Calculated properties

Crystal, Case, Theory, Remark, Result
zircon-type hafnium orthosilicate, "defect pair of Al replacing Si and a H interstitial, charge -1, spin 1/2, about C1 symmetry, nucleus: O with 1 Si at 1.64 Å and 2 Hf at 2.15 to 2.19 Å, 2.1 Å from the atom with the most spin", hybrid DFT (HSE06), this charge is never the stable one, "¹⁷O isotropic hyperfine coupling constant -36.2 MHz; axial component of the ¹⁷O hyperfine tensor, (A∥ − A_iso)/2 -9.08 MHz; eQV_zz/h at the ¹⁷O nucleus -2.86 MHz; asymmetry parameter η 0.84; Voronoi spin population of the atom 0.051 electrons; PAW-sphere s spin population of the atom 0.004 electrons"
H/Si(111) (initially one H atop each surface Si) with 1.7 × 10¹⁴ cm⁻² of added HF, "recoil ejection of Si from the surface, kick along the outward normal to the Si atom and not to its ligands, which has 1 Si-Si, 2 Si-F and 1 Si-H bonds to the surface or its ligands and lies 0.65 Å below the highest atom, 1.15 nm² cell at 0 K", r²SCAN molecular dynamics, "not checked against measurements; may be off, as the trajectory didn't conserve energy well", "estimated residual outward kinetic energy of SiHF₂ after escape, for a recoil energy of 5.19 eV 0.21 eV"